Relaxed structures from a DFT study of a free-standing (001) film of 6 cation layers cut from polar orthorhombic (Pca21) Hf0.5Zr0.5O2; polar axis c, Hf and Zr in alternate planes, 1×2 cell, with 2 × (OH⁻ added on the positive face and H⁺ added on the negative face), doped with 1 Mg for Hf and 1 O vacancy per 53 Å² cell

They can include metastable forms, forms that only their symmetry keeps from distorting, and reference structures, such as a clean host or a free molecule. Many lattices were held, and may come from another functional. Learned potentials proposed many of the starting structures, and made any amorphous part.

A film (4 H, 11 Hf, 1 Mg, 49 O and 12 Zr atoms), relaxed in r2SCAN+rVV10:
77
Lattice="5.0381 0 0 -0.0032 10.4978 0 0 0 30.5" pbc="T T F"
H 1.421 1.956 6.993
O 2.045 1.319 7.373
O 2.606 4.251 7.435
H 3.372 4.862 7.388
O 4.604 6.064 8.055
O 0.539 8.674 8.135
O 0.213 3.276 8.302
O 4.31 0.652 8.648
Zr 3.46 2.508 8.673
Hf 1.106 4.984 8.746
Hf 1.103 -0.001 8.773
Zr 3.992 7.782 8.864
O 2.285 6.554 9.749
O 2.688 9.248 9.745
O 2.097 1.369 9.982
O 2.603 3.941 9.982
O 0.294 4.713 10.651
O 4.611 7.267 10.677
O 0.362 9.87 10.69
O 4.417 2.151 10.793
Hf 3.626 0.288 11.101
Zr 1.426 8.115 11.143
Hf 3.536 5.438 11.215
Zr 1.209 2.856 11.262
O 2.269 6.673 12.433
O 2.741 9.293 12.363
O 2.213 1.385 12.46
O 2.628 4.085 12.488
O 4.593 0.671 13.043
O 0.325 3.381 13.119
O 4.567 5.933 13.145
O 0.413 8.532 13.057
Zr 3.621 2.475 13.656
Zr 3.725 7.763 13.724
Hf 1.307 10.345 13.66
Hf 1.266 5.116 13.782
O 2.714 9.152 14.938
O 2.252 1.234 15.01
O 2.638 3.89 15.002
O 2.266 6.531 15.029
O 4.647 2.032 15.381
O 0.333 9.762 15.446
O 0.324 4.594 15.659
O 4.678 7.172 15.741
Hf 3.728 0.248 16.121
Hf 3.576 5.388 16.172
Zr 1.381 8.143 16.289
Zr 1.255 2.776 16.355
O 0.098 1.056 17.502
O 2.811 9.406 17.475
O 2.596 1.465 17.584
O 2.876 4.071 17.558
O 2.596 6.64 17.729
O 0.378 8.792 18.057
O 0.504 3.542 18.207
Hf 1.409 0.097 18.723
Zr 3.983 2.324 18.863
Zr 3.817 7.911 18.937
Hf 1.754 4.969 19.108
O 0.138 6.299 19.451
O 2.4 9.159 19.926
O 4.934 0.846 20.007
O 3.284 3.86 20.067
O 2.445 1.276 20.16
O 2.749 6.526 20.468
O 0.858 4.095 20.835
O 4.771 8.792 20.769
Zr 4.387 5.315 21.285
Hf 3.501 10.359 21.251
Zr 1.421 7.877 21.441
Mg 2.285 2.905 21.534
O 0.379 6.528 22.448
O 2.418 9.167 22.506
O 3.304 1.475 22.565
O 3.16 4.35 22.695
H 3.476 1.506 23.507
H 2.788 4.799 23.456

A film (4 H, 11 Hf, 1 Mg, 49 O and 12 Zr atoms), relaxed in r2SCAN+rVV10:
77
Lattice="5.0381 0 0 -0.0032 10.4978 0 0 0 30.8" pbc="T T F"
H 1.53 1.859 6.997
O 2.156 1.221 7.372
O 2.722 4.151 7.419
H 3.489 4.761 7.372
O 4.724 5.963 8.05
O 0.654 8.583 8.137
O 0.325 3.176 8.276
O 4.424 0.552 8.643
Zr 3.58 2.408 8.659
Hf 1.228 4.88 8.735
Zr 4.096 7.682 8.841
Hf 1.213 10.404 8.775
O 2.4 6.461 9.705
O 2.803 9.156 9.745
O 2.22 1.271 9.985
O 2.723 3.834 9.962
O 0.427 4.6 10.648
O 4.724 7.181 10.655
O 0.478 9.789 10.701
O 4.55 2.051 10.796
Hf 3.741 0.198 11.109
Zr 1.532 8.032 11.124
Hf 3.66 5.336 11.183
Zr 1.343 2.744 11.268
O 2.373 6.568 12.359
O 2.85 9.204 12.359
O 2.351 1.286 12.47
O 2.767 3.971 12.462
O 4.717 0.586 13.083
O 4.692 5.843 13.06
O 0.541 8.452 13.1
O 0.479 3.23 13.179
Zr 3.755 2.366 13.7
Hf 1.393 5.039 13.723
Zr 3.802 7.663 13.669
Hf 1.421 10.258 13.692
O 2.385 6.448 14.909
O 2.815 9.084 14.949
O 2.373 1.166 14.987
O 2.8 3.823 14.952
O 4.703 1.89 15.614
O 0.454 4.545 15.583
O 4.717 7.157 15.571
O 0.444 9.784 15.587
Hf 3.762 0.127 16.248
Zr 1.427 2.735 16.206
Hf 3.726 5.364 16.188
Zr 1.425 7.997 16.196
O 2.375 6.571 17.424
O 2.394 1.328 17.533
O 2.777 3.968 17.456
O 2.815 9.22 17.506
O 4.717 5.888 18.018
O 0.43 3.23 18.063
O 4.733 0.58 18.186
O 0.513 8.495 18.157
Hf 1.351 4.982 18.692
Zr 3.798 7.645 18.682
Zr 3.759 2.436 18.813
Hf 1.46 10.304 18.796
O 2.735 3.876 19.939
O 2.359 6.426 19.868
O 2.376 1.182 20.092
O 2.885 9.049 20.067
O 0.306 4.57 20.553
O 4.719 7.089 20.622
O 4.76 1.888 20.661
O 0.548 9.71 20.716
Mg 1.374 2.896 21.038
Hf 3.881 0.153 21.071
Zr 1.474 7.801 21.115
Zr 3.561 5.311 21.196
O 2.469 6.736 22.4
O 2.622 3.809 22.457
O 3.266 10.343 22.897
H 2.327 4.128 23.314
H 3.511 10.171 23.803

A film (4 H, 11 Hf, 1 Mg, 49 O and 12 Zr atoms), relaxed in r2SCAN+rVV10:
77
Lattice="5.0381 0 0 -0.0032 10.4978 0 0 0 30.8" pbc="T T F"
H 1.49 1.864 6.981
O 2.116 1.225 7.354
O 2.682 4.155 7.408
H 3.45 4.765 7.364
O 4.683 5.963 8.031
O 0.608 8.586 8.121
O 0.284 3.178 8.257
O 4.381 0.557 8.629
Zr 3.539 2.413 8.644
Hf 1.184 4.881 8.72
Zr 4.052 7.682 8.823
Hf 1.171 10.408 8.755
O 2.356 6.462 9.687
O 2.761 9.159 9.714
O 2.176 1.275 9.968
O 2.68 3.836 9.954
O 0.384 4.603 10.632
O 4.678 7.182 10.638
O 0.438 9.794 10.684
O 4.509 2.057 10.775
Hf 3.699 0.203 11.086
Zr 1.492 8.032 11.099
Hf 3.617 5.336 11.169
Zr 1.298 2.747 11.256
O 2.332 6.568 12.343
O 2.811 9.206 12.319
O 2.31 1.294 12.45
O 2.725 3.974 12.465
O 4.658 5.835 13.038
O 4.667 0.599 13.069
O 0.5 8.454 13.068
O 0.434 3.231 13.171
Zr 3.768 7.658 13.638
Zr 3.704 2.376 13.694
Hf 1.348 5.035 13.721
Hf 1.378 10.264 13.655
O 2.351 6.439 14.895
O 2.773 9.086 14.881
O 2.321 1.178 14.968
O 2.754 3.823 14.98
O 4.678 7.138 15.537
O 0.4 9.79 15.531
O 4.657 1.913 15.62
O 0.41 4.536 15.59
Zr 1.402 7.996 16.143
Hf 3.712 0.119 16.2
Zr 1.365 2.745 16.228
Hf 3.692 5.368 16.192
O 2.364 6.571 17.421
O 2.755 9.216 17.401
O 2.32 1.329 17.505
O 2.748 3.978 17.518
O 4.73 5.848 18.025
O 0.431 8.523 17.996
O 4.638 0.616 18.131
O 0.428 3.211 18.204
Zr 3.799 7.606 18.668
Hf 1.345 10.269 18.669
Zr 3.678 2.442 18.78
Hf 1.387 5.053 18.797
O 2.759 9.065 19.836
O 2.365 6.503 19.914
O 2.24 1.156 20.059
O 2.744 3.827 20.08
O 0.356 4.522 20.62
O 4.804 7.201 20.564
O 0.398 9.712 20.557
O 4.564 1.82 20.757
Mg 3.739 5.533 21.027
Zr 1.234 2.792 21.092
Hf 3.647 10.424 21.054
Zr 1.561 7.953 21.176
O 2.485 6.446 22.435
O 2.656 9.386 22.363
O 1.845 2.551 22.939
H 2.775 6.75 23.299
H 1.677 2.221 23.819

A film (4 H, 11 Hf, 1 Mg, 49 O and 12 Zr atoms), relaxed in r2SCAN+rVV10:
77
Lattice="5.0381 0 0 -0.0032 10.4978 0 0 0 31" pbc="T T F"
H 2.109 1.257 6.994
O 2.252 1.194 7.942
H 3.261 5.016 7.854
O 2.51 4.419 8.028
O 0.068 9.197 8.195
O 4.883 6.291 8.384
O 0.046 3.492 8.585
Zr 3.408 2.676 9.1
Hf 1.113 10.455 9.286
Hf 1.023 5.047 9.413
Zr 4.181 7.849 9.384
O 4.664 1.176 9.89
O 2.586 9.192 10.089
O 2.56 6.518 10.268
O 2.241 1.308 10.548
O 2.623 3.859 10.545
O 0.097 9.272 10.781
O 0.04 6.726 10.914
O 0.187 4.135 11.15
Hf 3.744 0.231 11.555
Zr 1.536 8 11.652
Hf 3.668 5.326 11.754
Zr 1.435 2.669 12.087
O 0.364 0.811 12.628
O 2.869 9.265 12.754
O 2.422 6.632 12.912
O 2.72 4.045 13.041
O 2.869 1.381 13.05
O 0.481 8.593 13.438
O 4.759 5.917 13.505
O 0.476 3.246 13.78
Zr 1.519 10.408 14.138
Zr 3.833 7.705 14.206
Hf 1.378 5.048 14.325
Mg 3.75 2.624 14.449
O 2.795 9.153 15.37
O 2.338 1.218 15.513
O 2.376 6.535 15.454
O 2.772 3.939 15.607
O 0.36 9.815 15.897
O 4.726 7.187 16.016
O 4.743 1.882 16.059
O 0.406 4.626 16.132
Hf 3.737 0.251 16.73
Zr 1.367 2.772 16.708
Zr 1.401 8.102 16.666
Hf 3.7 5.434 16.763
O 2.728 9.315 17.947
O 2.37 1.438 18.033
O 2.365 6.689 17.979
O 2.817 4.091 18.208
O 0.404 3.286 18.482
O 4.761 6.046 18.525
O 0.363 8.642 18.52
O 4.678 0.764 18.639
Zr 3.733 7.72 19.214
Hf 1.353 10.401 19.211
Hf 1.332 5.074 19.252
Zr 3.759 2.553 19.411
O 2.67 9.122 20.441
O 2.279 1.189 20.519
O 2.318 6.507 20.511
O 4.955 4.32 20.582
O 2.443 3.928 20.925
O 0.209 9.701 21.177
O 4.602 1.829 21.304
O 4.728 7.046 21.264
Hf 3.446 0.092 21.748
Hf 3.738 5.381 21.81
Zr 1.468 8.083 21.757
Zr 0.926 3.036 22.028
O 2.512 9.311 22.976
O 2.268 1.675 23.072
O 4.84 4.264 23.108
O 2.286 6.395 23.054
H 2.128 1.346 23.965
H 2.347 6.505 24.006

A film (4 H, 11 Hf, 1 Mg, 49 O and 12 Zr atoms), relaxed in r2SCAN+rVV10:
77
Lattice="5.0381 0 0 -0.0032 10.4978 0 0 0 30.9" pbc="T T F"
H 2.079 1.598 7.025
H 3.277 5.06 7.685
O 2.308 1.349 7.926
O 2.564 4.463 7.966
O 0.102 9.251 8.081
O 4.889 6.35 8.179
O 0.059 3.517 8.263
Hf 1.166 0.01 9.147
Zr 3.525 2.796 9.138
Hf 0.961 5.024 9.199
Zr 4.215 7.864 9.242
O 4.716 1.189 9.813
O 2.613 9.233 9.956
O 2.618 6.584 10.146
O 2.363 3.935 10.449
O 2.285 1.327 10.473
O 0.105 6.61 10.729
O 0.113 9.24 10.659
O 4.896 3.913 10.784
Hf 3.738 0.205 11.436
Zr 1.544 7.98 11.496
Hf 3.618 5.322 11.6
Zr 1.38 2.643 11.944
O 0.323 0.789 12.536
O 2.859 9.23 12.625
O 2.382 6.603 12.787
O 2.81 1.351 12.937
O 2.67 4.018 12.899
O 4.738 5.899 13.32
O 0.465 8.563 13.311
O 0.386 3.28 13.573
Zr 1.498 10.374 14.01
Zr 3.817 7.678 14.067
Hf 1.348 5.034 14.184
Mg 3.71 2.599 14.303
O 2.782 9.122 15.241
O 2.361 6.503 15.324
O 2.31 1.186 15.396
O 2.732 3.906 15.469
O 0.344 9.78 15.782
O 4.73 1.851 15.893
O 4.718 7.143 15.868
O 0.369 4.584 15.98
Zr 1.384 8.072 16.533
Hf 3.72 0.225 16.595
Zr 1.343 2.739 16.58
Hf 3.676 5.4 16.627
O 2.347 6.66 17.847
O 2.714 9.287 17.815
O 2.358 1.414 17.908
O 2.794 4.062 18.074
O 0.378 3.261 18.346
O 4.744 6.014 18.385
O 0.348 8.608 18.393
O 4.669 0.739 18.497
Hf 1.313 5.048 19.12
Zr 3.716 7.689 19.081
Hf 1.337 10.369 19.078
Zr 3.738 2.523 19.28
O 2.654 9.09 20.31
O 2.262 1.156 20.39
O 2.302 6.474 20.38
O 4.942 4.29 20.451
O 2.429 3.894 20.791
O 0.193 9.67 21.046
O 4.712 7.013 21.131
O 4.587 1.797 21.169
Hf 3.43 0.059 21.618
Zr 1.452 8.051 21.624
Hf 3.723 5.348 21.679
Zr 0.911 3.003 21.895
O 2.495 9.278 22.844
O 2.254 1.644 22.941
O 2.271 6.363 22.923
O 4.824 4.229 22.976
H 2.114 1.318 23.836
H 2.33 6.471 23.875

A film (4 H, 11 Hf, 1 Mg, 49 O and 12 Zr atoms), relaxed in r2SCAN+rVV10:
77
Lattice="5.0381 0 0 -0.0032 10.4978 0 0 0 31.1" pbc="T T F"
H 1.879 1.307 7.001
O 2.071 1.212 7.937
H 3.206 5.054 7.933
O 2.442 4.449 8.014
O 4.98 9.116 8.302
O 4.71 6.273 8.647
O 5.016 3.462 8.685
Zr 3.283 2.669 9.086
Hf 0.944 10.467 9.302
Hf 0.989 5.039 9.431
Zr 4.024 7.904 9.593
O 4.395 1.1 9.784
O 2.449 9.25 10.151
O 2.361 6.54 10.364
O 2.007 1.37 10.57
O 2.602 3.873 10.57
O 0.027 9.439 10.919
O 0.186 4.325 11.242
O 4.806 6.964 11.238
Hf 3.488 0.248 11.571
Hf 3.562 5.395 11.808
Zr 1.408 8.112 11.877
Zr 1.28 2.72 12.074
O 4.767 1.435 12.558
O 2.985 9.132 12.756
O 2.303 6.582 13.022
O 2.366 1.214 13.115
O 2.734 3.958 13.089
O 4.693 5.896 13.65
O 0.506 8.708 13.642
O 0.502 3.333 13.935
Zr 3.727 2.408 14.319
Zr 3.827 7.744 14.27
Hf 1.379 5.131 14.42
Mg 1.547 10.287 14.528
O 2.902 9.128 15.53
O 2.493 1.237 15.596
O 2.882 3.886 15.617
O 2.454 6.511 15.562
O 4.851 1.816 16.004
O 4.819 7.162 16.094
O 0.524 4.611 16.261
O 0.502 9.816 16.33
Zr 1.462 2.74 16.792
Hf 3.795 5.436 16.842
Zr 1.47 8.066 16.808
Hf 3.794 0.169 16.868
O 2.429 1.39 18.121
O 2.449 6.628 18.085
O 2.842 9.253 18.104
O 2.871 4.03 18.235
O 0.452 3.226 18.534
O 4.827 5.991 18.606
O 4.735 0.729 18.762
O 0.481 8.536 18.764
Hf 1.405 5.025 19.314
Hf 1.414 10.348 19.306
Zr 3.801 7.665 19.357
Zr 3.821 2.509 19.514
O 2.322 1.139 20.621
O 5.021 4.261 20.648
O 2.371 6.442 20.609
O 2.724 9.077 20.571
O 2.511 3.865 20.975
O 0.254 9.655 21.348
O 4.647 1.782 21.398
O 4.78 6.982 21.368
Hf 3.491 0.04 21.872
Hf 3.798 5.315 21.894
Zr 1.517 8.036 21.868
Zr 0.993 2.971 22.096
O 2.353 6.324 23.146
O 2.563 9.25 23.098
O 2.328 1.632 23.173
O 4.91 4.198 23.18
H 2.196 1.337 24.079
H 2.419 6.425 24.099

A film (4 H, 11 Hf, 1 Mg, 49 O and 12 Zr atoms), relaxed in r2SCAN+rVV10:
77
Lattice="5.0381 0 0 -0.0032 10.4978 0 0 0 30.5" pbc="T T F"
H 1.925 1.906 7.007
O 2.573 1.278 7.357
H 3.939 4.825 7.443
O 3.17 4.211 7.473
O 0.153 5.991 8.069
O 1.198 8.563 8.263
O 4.899 0.593 8.355
O 0.793 3.221 8.351
Zr 4.043 2.406 8.643
Hf 1.678 4.912 8.794
Hf 1.633 10.469 8.758
Zr 4.566 7.718 8.852
O 2.87 6.493 9.698
O 3.294 9.213 9.725
O 2.7 1.277 9.962
O 3.159 3.85 10.005
O 5.017 2.014 10.674
O 0.134 7.21 10.67
O 0.863 9.822 10.711
O 0.846 4.624 10.793
Zr 2.018 8.101 10.967
Zr 1.783 2.709 11.203
Hf 4.06 5.392 11.25
Hf 4.129 0.237 11.287
O 2.634 6.614 12.306
O 2.66 1.373 12.441
O 3.132 9.172 12.368
O 3.072 3.985 12.509
O 5.005 0.746 13.073
O 4.957 5.971 13.094
Hf 1.71 5.148 13.589
Mg 1.705 10.38 13.624
O 0.676 3.395 13.798
Zr 3.949 7.759 13.847
Zr 3.937 2.324 13.854
O 0.677 8.632 13.951
O 2.401 6.52 14.905
O 2.408 1.277 14.967
O 2.864 4.022 15.103
O 2.96 9.222 15.071
O 4.698 1.817 15.754
O 4.684 7.044 15.759
Zr 1.369 8.14 16.005
Zr 1.4 2.813 16.071
Hf 3.527 0.227 16.451
Hf 3.559 5.485 16.479
O 0.273 4.453 16.661
O 0.264 9.736 16.653
O 1.994 1.389 17.497
O 2.021 6.64 17.452
O 2.527 9.188 17.632
O 2.515 3.924 17.734
O 4.273 0.868 18.386
O 4.303 6.083 18.387
Hf 0.96 10.305 18.63
Hf 0.998 5.078 18.666
Zr 3.198 7.701 19.03
Zr 3.124 2.391 19.117
O 4.945 8.697 19.258
O 4.859 3.532 19.36
O 1.718 6.51 20.047
O 1.571 1.245 20.074
O 2.154 9.265 20.167
O 2.09 3.998 20.425
O 3.86 1.792 21.034
O 4.049 7.006 21.016
Zr 0.435 2.866 21.293
Zr 0.662 8.258 21.355
Hf 2.944 5.513 21.55
Hf 2.717 0.089 21.635
O 4.478 9.747 21.759
O 4.474 4.363 22.147
O 1.567 1.679 22.714
O 1.824 9.21 22.733
O 1.697 6.544 22.776
H 2.038 7.258 23.343
H 1.135 1.311 23.493

A film (4 H, 11 Hf, 1 Mg, 49 O and 12 Zr atoms), relaxed in r2SCAN+rVV10:
77
Lattice="5.0381 0 0 -0.0032 10.4978 0 0 0 30.8" pbc="T T F"
H 3.31 0.642 6.998
H 3.571 4.986 7.731
O 2.951 0.936 7.84
O 2.841 4.335 7.802
O 0.297 9.175 8.127
O 4.884 6.21 8.428
O 0.404 3.222 8.5
Zr 3.643 2.584 8.944
Hf 1.25 4.988 9.063
Mg 1.525 10.377 9.053
Zr 4.307 8.032 9.216
O 2.4 6.496 10.09
O 2.79 9.173 10.068
O 2.325 1.287 10.225
O 2.737 3.858 10.296
O 4.714 1.849 10.699
O 0.305 9.593 10.726
O 0.388 4.52 10.914
O 4.786 7.138 11.058
Hf 3.73 0.172 11.4
Zr 1.382 2.699 11.487
Hf 3.689 5.397 11.484
Zr 1.544 8.033 11.458
O 2.38 6.565 12.726
O 2.827 9.231 12.692
O 2.409 1.312 12.751
O 2.806 3.963 12.774
O 4.801 0.64 13.232
O 0.48 3.225 13.395
O 4.719 5.836 13.399
O 0.526 8.498 13.421
Zr 3.777 2.394 13.999
Hf 1.42 5.017 14.016
Zr 3.816 7.647 13.983
Hf 1.432 10.28 14.004
O 2.419 1.155 15.272
O 2.828 3.811 15.324
O 2.396 6.422 15.259
O 2.826 9.072 15.257
O 4.768 1.844 15.823
O 0.461 4.524 15.863
O 4.73 7.139 15.869
O 0.457 9.785 15.893
Zr 1.423 2.712 16.511
Hf 3.771 5.364 16.519
Zr 1.434 7.988 16.493
Hf 3.759 0.13 16.552
O 2.407 1.343 17.813
O 2.414 6.582 17.782
O 2.797 9.217 17.792
O 2.847 3.99 17.942
O 0.439 3.206 18.253
O 4.806 5.935 18.3
O 4.721 0.681 18.442
O 0.439 8.516 18.407
Hf 1.39 4.993 19.029
Zr 3.778 7.618 19.022
Hf 1.392 10.302 19.015
Zr 3.8 2.462 19.201
O 2.323 1.099 20.311
O 2.368 6.408 20.31
O 2.722 9.03 20.259
O 5.015 4.229 20.363
O 2.503 3.828 20.684
O 0.259 9.62 21.014
O 4.646 1.741 21.083
O 4.779 6.947 21.062
Hf 3.491 -0.001 21.555
Hf 3.794 5.281 21.598
Zr 1.517 7.994 21.564
Zr 0.982 2.937 21.798
O 2.346 6.293 22.848
O 2.563 9.216 22.787
O 2.324 1.588 22.861
O 4.899 4.159 22.888
H 2.192 1.284 23.763
H 2.406 6.394 23.802

A film (4 H, 11 Hf, 1 Mg, 49 O and 12 Zr atoms), relaxed in r2SCAN+rVV10:
77
Lattice="5.0381 0 0 -0.0032 10.4978 0 0 0 30.9" pbc="T T F"
H 3.104 0.749 7.024
H 3.521 4.914 7.787
O 2.893 0.913 7.947
O 2.778 4.271 7.851
O 4.785 6.084 8.36
O 0.398 8.988 8.486
O 0.369 3.175 8.601
Zr 3.583 2.579 9.057
Hf 1.192 4.956 9.108
Zr 4.115 7.829 9.178
Mg 1.51 10.387 9.254
O 2.357 6.514 10.072
O 2.856 9.207 10.187
O 2.306 1.339 10.322
O 2.68 3.901 10.369
O 4.645 1.929 10.838
O 0.326 4.585 10.966
O 4.734 7.209 10.997
O 0.439 9.857 11.102
Zr 1.475 8.137 11.488
Hf 3.708 0.215 11.551
Zr 1.326 2.748 11.576
Hf 3.618 5.441 11.555
O 2.31 6.638 12.746
O 2.328 1.37 12.844
O 2.724 4.034 12.847
O 2.783 9.265 12.795
O 4.681 0.702 13.427
O 4.647 5.914 13.413
O 0.395 3.29 13.465
O 0.456 8.523 13.511
Zr 3.69 2.463 14.102
Hf 1.329 5.087 14.077
Zr 3.724 7.711 14.061
Hf 1.35 10.32 14.067
O 2.309 6.484 15.314
O 2.732 9.135 15.341
O 2.307 1.217 15.354
O 2.724 3.882 15.4
O 4.65 1.929 15.938
O 0.356 4.591 15.913
O 4.637 7.193 15.943
O 0.362 9.848 15.974
Hf 3.661 0.195 16.626
Zr 1.326 2.778 16.59
Hf 3.674 5.425 16.596
Zr 1.334 8.055 16.567
O 2.315 6.646 17.85
O 2.305 1.407 17.894
O 2.7 9.281 17.87
O 2.747 4.053 18.017
O 0.34 3.278 18.327
O 4.707 5.999 18.376
O 4.62 0.745 18.525
O 0.341 8.58 18.482
Hf 1.292 5.058 19.107
Zr 3.678 7.684 19.096
Hf 1.294 10.366 19.092
Zr 3.701 2.524 19.276
O 2.624 9.095 20.336
O 2.222 1.164 20.39
O 4.916 4.294 20.439
O 2.27 6.475 20.383
O 2.404 3.894 20.759
O 4.68 7.012 21.137
O 0.16 9.684 21.09
O 4.547 1.807 21.161
Hf 3.392 0.065 21.632
Zr 1.417 8.059 21.639
Hf 3.695 5.346 21.673
Zr 0.883 3.003 21.875
O 2.225 1.655 22.939
O 2.243 6.356 22.922
O 2.461 9.283 22.863
O 4.798 4.224 22.964
H 2.093 1.352 23.842
H 2.302 6.454 23.876

A film (4 H, 11 Hf, 1 Mg, 49 O and 12 Zr atoms), relaxed in r2SCAN+rVV10:
77
Lattice="5.0381 0 0 -0.0032 10.4978 0 0 0 31" pbc="T T F"
H 2.83 0.846 7.008
H 0.31 8.989 7.32
O 2.735 0.948 7.957
O 2.701 4.197 7.997
O 0.163 9.296 8.218
O 0.067 6.442 8.623
O 0.309 3.249 8.758
Zr 3.495 2.687 8.995
Hf 1.296 4.956 9.18
Mg 1.44 10.452 9.26
Zr 4.2 7.926 9.568
O 2.688 9.21 10.247
O 2.525 6.562 10.26
O 2.298 1.325 10.395
O 2.725 3.901 10.503
O 0.199 9.537 10.763
O 4.693 1.854 10.965
O 0.408 4.585 11.128
O 4.766 7.147 11.342
Hf 3.683 0.222 11.562
Zr 1.338 2.733 11.66
Hf 3.689 5.356 11.714
Zr 1.541 8.054 11.667
O 2.364 1.312 12.929
O 2.356 6.569 12.909
O 2.804 9.241 12.869
O 2.79 3.958 12.988
O 4.759 0.621 13.435
O 0.458 3.233 13.598
O 4.69 5.833 13.636
O 0.506 8.519 13.582
Zr 3.756 2.385 14.181
Hf 1.403 5.016 14.22
Zr 3.799 7.656 14.171
Hf 1.408 10.297 14.199
O 2.379 6.435 15.448
O 2.806 9.079 15.44
O 2.404 1.162 15.463
O 2.817 3.816 15.522
O 4.756 1.849 16.012
O 0.456 4.535 16.073
O 4.714 7.155 16.059
O 0.442 9.789 16.083
Hf 3.747 0.138 16.741
Zr 1.41 2.718 16.706
Hf 3.758 5.372 16.707
Zr 1.421 7.994 16.688
O 2.396 1.348 18.004
O 2.403 6.588 17.973
O 2.785 9.223 17.981
O 2.839 3.997 18.136
O 0.432 3.209 18.451
O 4.795 5.944 18.49
O 4.71 0.687 18.631
O 0.429 8.523 18.601
Hf 1.379 5 19.219
Zr 3.767 7.625 19.214
Hf 1.381 10.31 19.207
Zr 3.788 2.469 19.393
O 2.313 1.106 20.503
O 2.356 6.416 20.501
O 2.712 9.038 20.451
O 5.003 4.239 20.555
O 2.492 3.836 20.876
O 0.249 9.629 21.207
O 4.636 1.749 21.273
O 4.767 6.956 21.255
Hf 3.481 0.007 21.747
Hf 3.782 5.29 21.79
Zr 1.506 8.001 21.755
Zr 0.969 2.946 21.99
O 2.333 6.302 23.041
O 2.554 9.223 22.979
O 2.312 1.597 23.051
O 4.886 4.167 23.08
H 2.191 1.305 23.959
H 2.405 6.414 23.992
